pyrite-type iridium(IV) oxide, H(O) center, 6.25% H doping | HSE06 hybrid DFT | electronic density of states near the Fermi level (within about 0.4 eV): 0.453 states/eV per atom
CaPt2AuO6 (#12), Cl(O) center (3-fold site), site fraction 1/18 | r2SCAN meta-GGA (remark: doubtful: the average over energy may be far from the value at the Fermi level itself, and can even change the other way) | electronic density of states near the Fermi level (within about 0.4 eV): 0.206 states/eV per atom
In2HgTe2 (#2) | r2SCAN meta-GGA | electronic density of states near the Fermi level (within about 0.4 eV): 0.340 states/eV per atom
La2CuO4 (Cmce) | BEEF-vdW | electronic density of states near the Fermi level (within about 0.4 eV): 0.149 states/eV per atom
HfRh6Ge3P (#187), neutral Hf(Ge) center, periodic cell with 33 atoms | GGA-PBEsol | electronic density of states near the Fermi level (within about 0.4 eV): 0.458 states/eV per atom
Mg4LaZn (#51), neutral Mg(Zn) center, periodic cell with 24 atoms | r2SCAN+D4 | electronic density of states near the Fermi level (within about 0.4 eV): 0.515 states/eV per atom
IrNiSe4 (C2/m) | rVV10 | electronic density of states near the Fermi level (within about 0.4 eV): 0.524 states/eV per atom
ordered Zr0.5Ti0.5Te2 (#10), Ag(Zr) center, site fraction 1/4 | r2SCAN+rVV10 | electronic density of states near the Fermi level (within about 0.4 eV): 0.413 states/eV per atom
LaPdHg (P31m) | mBEEF | electronic density of states near the Fermi level (within about 0.4 eV): 0.679 states/eV per atom
ordered Hf0.5Zr0.5O (#150) | SCAN+rVV10 | electronic density of states near the Fermi level (within about 0.4 eV): 0.042 states/eV per atom | mixing energy relative to ZrO and HfO in the P-62m structure: 5.020 meV per atom
CuCoGaO4 (Imma), Ge substituting for Co, 1 in 4 | WC (remark: not the ground state) | electronic density of states near the Fermi level (within about 0.4 eV): 0.570 states/eV per atom | spin polarization near the Fermi level: -4.31 % | total spin magnetic moment of the cell: 8.691 μ_B | max. atomic spin moment m_s: 2.637 μ_B
La3RhAl3Ge2 (P31m), neutral Ge-on-Al antisite, 27-atom cell | r2SCAN meta-GGA | electronic density of states near the Fermi level (within about 0.4 eV): 0.413 states/eV per atom